Calculated properties

Ge1 Hf2 Ni1 Si1 [C2/m]
functional: r2SCAN meta-GGA
DOS at EF: 0.55 per eV per atom

Sr2In2Sn [C2/m]
functional: r2SCAN meta-GGA
DOS at EF: 0.28 per eV per atom

Y6PdAs2Se3 [C2/m]
functional: r2SCAN meta-GGA
DOS at EF: 0.49 per eV per atom

Ba2Zn2SnAs4 [C2/m]
functional: r2SCAN+rVV10
DOS at EF: 0.046 per eV per atom